First-principles data

| compound | space group | method | result |
|---|---|---|---|
| GaHg12 | Im-3 | r²SCAN | calculated density 12.20 g/cc; cohesive energy (E_coh) 0.62 eV per atom; density of states at the Fermi energy 0.23 per eV per atom |
| Ge19Sb4I4 (211) | P-43n | r²SCAN | specific surface energy 0.62 J m-2 |
| PdLa | Cmcm | anisotropic Eliashberg theory in r2SCAN | anisotropic Eliashberg Tc with the r2SCAN functional (incl. SOC correction, if any) 0.3 K |
| In10MgO16 | R3m | Boltzmann equation in r2SCAN | ratio of coherence conductivity κ_c to total lattice thermal conductivity κ_L at 300 K (BTE with the r2SCAN functional) 6.64 %; κ_L anisotropy (max/min) at 300 K from the r²SCAN phonon BTE 1.38; minimum over directions of the lattice thermal conductivity κ_l at 300 K from r2SCAN Boltzmann transport 5.75 W/(m K); average phonon linewidth-to-frequency ratio at 300 K from the Boltzmann transport equation with r2SCAN 1.56 %; lattice thermal conductivity (κ_xx + κ_yy + κ_zz)/3 at 300 K in r2SCAN 7.2 W/(m K) |
| ReTe2 | P-1 | HSE06+D3 | ΔE_f -0.17 eV per atom |
| WCs2Se4 | Pnma | r2SCAN+rVV10 | cell volume per atom 36.1 A^3/atom |
| ScMo2O6 | P42/mnm | r²SCAN | modulus of elasticity in shear 94 GPa; Young's modulus E 249 GPa |
| SnNb | P2_13 | r²SCAN | incompressibility 141 GPa |
| Ni3Sr2Si2 | Pmma | r²SCAN | ΔE_f -0.46 eV per atom |
| Nb2Zr2C3 | C2/m | r²SCAN | λ⟨ω²⟩ (r2SCAN, with any SOC correction) 633 meV²; ω_log (r2SCAN, with any SOC correction) 33.3 meV |
| NiRb2F6 | Fm-3m | r²SCAN | max. principal κ_L (300 K, BTE, r2SCAN) 1.40 W/(m K) |
| Ruddlesden–Popper Sn2Ba3O7 | - | HSE06 | calculated lowest direct bandgap 3.95 eV; calculated density 6.86 g/cc; energy relative to the most stable decomposition products -1 meV atom⁻¹ |
| MgCa3H2 | Cmcm | r²SCAN | calculated density 1.66 g/cc; energy relative to the most stable decomposition products 27 meV atom⁻¹; cohesive energy (E_coh) 2.45 eV per atom; density of states at the Fermi energy 0.50 per eV per atom |
| Ti6Ga2N | P-3m1 | r²SCAN | magnetic moment per atom 0.00 μB per atom |
| Sn2MgAs2 (130) | Cmc2_1 | r2SCAN+rVV10 | specific surface energy 0.59 J m-2 |
| MnFe3Nb8O24 | P2 | r2SCAN+U | cell volume per atom 11.6 A^3/atom |